diamond cubic Si, C_Si–Zn_Si pair, charge -1, Cs but nearly C3v symmetry, atom: the defect's C, with 3 Si and 1 Zn as neighbours | r2SCAN meta-GGA | ωE (stiffest axis, all other atoms clamped) 615 1/cm | Einstein wavenumber along the intermediate principal axis (all other atoms fixed) 604 1/cm | lowest principal Einstein frequency of the atom with the rest of the lattice held fixed 489 1/cm
CH2CO(ads) → CH2(ads) + CO(ads) on Mo(321) | r²SCAN+rVV10//rev-vdW-DF2 (remark: the same calculation in rev-vdW-DF2 missed its lab check) | forward activation barrier from the adsorbed reactant 0.85 eV | transition-state energy relative to the gas-phase reactant -2.45 eV
CH3OH adsorbed on Ir(111) precovered with 13.6 F per nm², 1.03 nm² cell | r²SCAN+rVV10//rev-vdW-DF2 (remark: the same calculation in rev-vdW-DF2 missed its lab check on clean surfaces) | energy of adsorption (negative = exothermic) -2.32 eV | coverage-induced change in adsorption energy from the clean surface (positive if weaker) -1.42 eV
wurtzite GaN (P63mc), Fe_Ga–v_N pair, charge +3, spin 5/2, about C3v symmetry, nucleus: Ga with 4 N at 1.93 to 1.95 Å, 5.0 Å from the atom with the most spin, mean of 3 alike | HSE06 hybrid DFT (remark: the isotropic part lacks core polarization) | A_iso(⁶⁹Ga) 0.41 MHz | ⁶⁹Ga anisotropic hyperfine parameter b (A∥ = a + 2b) 0.14 MHz
2H-MoS2, point defect Zn_i | r²SCAN+rVV10 with HSE06 band edges (remark: a lower state may be missing) | E_ZPL (hole capture, initial charge 0) 0.86 eV | lattice relaxation energy for hole capture by the 0 charge state 0.03 eV | 300 K emission peak width (FWHM) for capture of a VBM hole by the 0 charge state 0.09 eV
BaNi2P4 (Immm), r2SCAN structure, axes a < b < c | HSE06 hybrid DFT | ballistic conductance per unit area across the (001) plane 0.192 ×10¹⁵ S/m² | ballistic conductance per unit area across the (100) plane 0.209 ×10¹⁵ S/m² | ballistic conductance per unit area across the (010) plane 0.335 ×10¹⁵ S/m² | ballistic conductance per unit area across the (110) plane 0.279 ×10¹⁵ S/m² | ballistic conductance per unit area across the (101) plane 0.226 ×10¹⁵ S/m² | ballistic conductance per unit area across the (011) plane 0.308 ×10¹⁵ S/m²
zinc blende AlP, point defect S_P, charge +1, no free-carrier scattering, 1e20 defects/cm³ | HSE06 (partly with r²SCAN force constants) + T-matrix and Boltzmann transport (remark: the same calculation in r2SCAN missed its lab check on dopants that give free carriers; the defect's scattering is probably a little low) | ⟨τph-def⁻¹⟩ at 1 THz (IFC perturbation only) 0.0027 ns⁻¹ | ⟨τph-def⁻¹⟩ at 1.5 THz (IFC perturbation only) 0.016 ns⁻¹ | ⟨τph-def⁻¹⟩ at 2 THz (IFC perturbation only) 0.062 ns⁻¹ | ⟨τph-def⁻¹⟩ at 3 THz (IFC perturbation only) 0.82 ns⁻¹ | ⟨τph-def⁻¹⟩ at 4 THz (IFC perturbation only) 4.6 ns⁻¹ | ⟨τph-def⁻¹⟩ at 6 THz (IFC perturbation only) 3.9 ns⁻¹
GaSb (F-43m), intrinsic-type stacking fault on the (111) plane | HSE06 on r²SCAN geometries | electron potential energy discontinuity at the fault, positive if higher on the cation-face side -0.016 eV
B1 MgO, N_O–Na_Mg pair, charge +3, C1 symmetry, local vibrational mode: the highest of 3 | r2SCAN meta-GGA | fraction of the mode's kinetic energy localized on the defect's N atom 0.58 | fractional contribution to the kinetic energy of the mode from one oxygen atom located 1.39 Å from the defect nitrogen 0.22 | fractional contribution to the kinetic energy of the mode from one oxygen atom located 1.40 Å from the defect nitrogen 0.18 | vibration angle of the defect's N atom from a ⟨111⟩ direction 25 °
gaseous CMe2, name: dimethylcarbon | binary-encounter-Bethe (BEB) theory on Hartree-Fock orbitals with an ωB97M-V threshold (remark: not checked against measurements; a ground state's spin is unsure) | peak electron-impact total ionization cross section (TICS) 8.12 Å² | electron kinetic energy at the ionisation cross-section peak (E_peak) 72 eV
gas-phase reaction Si(NHiPr)(NMe2)3 → Si(NH2)(NMe2)3 + propene | ωB97M-V//PBE0-D3(BJ) (remark: not checked against measurements) | single-step barrier height in enthalpy at 298 K 292.0 kJ/mol | activation Gibbs energy ΔG‡ at 298 K and 1 bar for a single step 292 kJ/mol | activation Gibbs energy ΔG‡ at 500 K and 1 bar for a single step 292 kJ/mol | activation Gibbs energy ΔG‡ at 700 K and 1 bar for a single step 292 kJ/mol
amorphous SiO2 with 4.1 OH per nm², GaCl3 adsorbed, 1.45 nm² cell, gas at 10 Pa | transition-state theory on r²SCAN+rVV10 (remark: not checked against measurements; one patch of a glass that a learned potential made; the slab has a lower form) | log10 θeq of the intact molecule at 250 °C, neglecting reactions -0.4
polar orthorhombic (Pca21) HfO2 with Cr on 18.8% of the cation sites and compensating vacancies on 4.69% of the O sites, stress-free, one quasi-random Hf26Cr6O61 cell, single domain, axis 1 the long one and 3 along the polarization as counted from fluorite | r²SCAN+rVV10 (remark: not checked against measurements) | 33 component of the piezoelectric stress tensor e -1.64 C/m2 | 31 component of the piezoelectric stress tensor e -0.90 C/m2 | 32 component of the piezoelectric stress tensor e -1.15 C/m2 | 15 component of the piezoelectric stress tensor e -0.37 C/m2 | 24 component of the piezoelectric stress tensor e 0.46 C/m2
gas-phase dissociative ionization e⁻ + MoO2(Me-amd) → MoO(Me-amd)⁺ + O + 2 e⁻, Me-amd: N,N'-dimethylacetamidinato | PBE0-D3(BJ)//ωB97X-D3(BJ) (remark: not checked against measurements) | thermochemical threshold at 0 K 13.08 eV
isolated neutral Sc–Rh atom pair, lowest electronic state found, head-on collision, by centre-of-mass energy | scalar-relativistic ωB97M-V (remark: not checked against measurements) | distance of closest approach r0 at E = 1000 eV 0.587 angstrom | distance of closest approach r0 at E = 3000 eV 0.4025 angstrom
a Si dangling bond (backed by two Si and one Ge) near the interface of HfO2/SiO2 on Si0.75Ge0.25(001) strained to Si, 0.4 Å into the Si0.75Ge0.25 from interface 1, the upper (001) face of Si0.75Ge0.25 against SiO2, total charge 0, reaction: Si-H → bare Si + H in a nearby bond | HSE06 + transition-state theory with a kT/h prefactor (remark: one path at one site in one model; the products have a lower arrangement; this method missed its lab check) | log10(k_rev/s⁻¹) with zero-point energy correction at 125 °C 5.7 | log10(k_rev/s⁻¹) with zero-point energy correction at 400 °C 8.9
bare monoclinic HfO2(001), B atom (in BCl2; bonded to 2 Cl, and to 2 O of the surface) of reacted BCl3 (split into BCl2 (on Hf and O) and Cl (on Hf)), coverage 0.95 per nm² | r²SCAN ΔSCF on r²SCAN+rVV10 geometries (remark: its lab check passed, but had no case like this; the surface is metastable, as it has a lower form; other products may be lower) | B 1s binding energy (referenced to the vacuum level of the adsorbate-free surface, calibrated to one measured line) 198.41 eV
zinc blende GaAs (F-43m), Si_As–v_Ga pair, charge -2, atom: Ga with 1 Si at 2.40 Å and 3 As at 2.45 to 2.50 Å, 2.4 Å from the defect | r²SCAN ΔSCF (remark: such values missed their lab check, which had only other elements; one k-point can split like atoms by about 0.3 eV) | change in gallium 2p binding energy from its perfect-crystal value -0.64 eV | Ga 2p BE shift due to initial-state effects, relative to the perfect lattice -0.55 eV | final-state term of the Ga 2p CLS (referenced to the defect-free bulk) -0.09 eV
pristine TiN(100), reaction MoF6 → MoF6* (between the inhibitors) at a full inhibitor layer of aniline (bound by aniline → C6H6N* + ½ H2; 4.5 per nm²), less one molecule per cell,, 1.78 nm² cell, gas at 10 Pa | transition-state theory on rev-vdW-DF2//r²SCAN+rVV10 (remark: not checked against measurements; from a constrained structure, not a true saddle; the adsorbed precursor is ionized, so this holds only at about one per cell; the top may be a constrained point on the way into the layer; with estimated vibrations) | log10(k/s⁻¹) from the adsorbed state at 400 °C 11.3
gaseous TiCl3(OiPr)⁻, doublet, anion of: trichloro(isopropoxo)titanium | ωB97X-D3(BJ) | E_ZPE 2.775 eV
AlH2(CH3) on Al/Ni-terminated NiAl(110) | optB88-vdW//rev-vdW-DF2 (remark: the same calculation in rev-vdW-DF2 missed its lab check on binding energies) | Gibbs free energy change on adsorption (harmonic) at 200 °C and 10 Pa -0.75 eV | Gibbs free energy change on adsorption (harmonic) at 300 °C and 10 Pa -0.48 eV | Gibbs free energy change on adsorption (harmonic) at 400 °C and 10 Pa -0.22 eV
wurtzite ZnO (P63mc), Si on Zn's site, charge +2, C3v symmetry | HSE06 at r²SCAN's lattice | mean separation of the defect's silicon atom from 4 neighbouring oxygen atoms 1.659 angstrom
HfCl4 on clean Ru(10-10), coverage 1.09 per nm², intact | r²SCAN+rVV10 | net atoms-in-molecules (Bader) charge on the adsorbate -0.34 e | Φ(with adsorbate) − Φ(without adsorbate) 0.08 eV
gaseous TiCl2(OMe)2, name: dichlorodimethoxotitanium | binary-encounter-Bethe (BEB) theory on Hartree-Fock orbitals with an ωB97M-V threshold (remark: not checked against measurements; Hartree-Fock's electronic state may differ from DFT's) | total ionization cross section at an incident electron energy of 100 eV 16.8 Å² | total ionization cross section at an incident electron energy of 200 eV 13.7 Å² | total ionization cross section at an incident electron energy of 500 eV 8.23 Å² | total ionization cross section at an incident electron energy of 1000 eV 5.03 Å²